- bare RuAl(110), C atom (bonded to 2 H, C and Ga) of intact adsorbed GaEt3, coverage 1.00 per nm²: r²SCAN ΔSCF on r²SCAN+rVV10 geometries (remark: not checked against measurements; partly dissociated, with a bond stretched by over 18%; at best metastable, as a reacted form is lower) core-level C 1s binding-energy shift (relative to C bonded to 2 H, C and Ga in gaseous GaEt3, after adding the adsorbate-free surface's work function) -1.05 eV, initial-state part of the C 1s shift (relative to C bonded to 2 H, C and Ga in gaseous GaEt3, after adding the adsorbate-free surface's work function) 0.98 eV, final-state (screening) part of the C 1s shift (relative to C bonded to 2 H, C and Ga in gaseous GaEt3, after adding the adsorbate-free surface's work function) -2.03 eV
- amorphous InGaZnO4 cooled from the melt at 3 K/ps, O atom (neighbours Ga at 1.83 Å (which has 5 O), Zn at 2.03 Å (4 O), In at 2.14 Å (6 O), In at 2.25 Å (5 O); 3.19 Å from the defect) at an O vacancy (charge 0; the missing O was bonded to 2 In and 1 Ga; nearest metals Ga at 1.6 Å, In at 1.8 Å, In at 2.4 Å, Ga at 3.3 Å and Zn at 3.4 Å), broadening of 1 eV, energy axis shifted so the ZnO peak matches experiment: r²SCAN with half a core hole (remark: such values missed their lab check; a learned potential made the glass) O K-edge absorption threshold (taken at a cross-section of 0.25 Mb) 532.15 eV, normalized first moment of the O K-edge XAS spectrum over 528–548 eV 539.08 eV, O K-edge NEXAFS peak position (1st of 2) 535.3 eV, O K-edge photoabsorption peak location (no. 2 of 2) 540.1 eV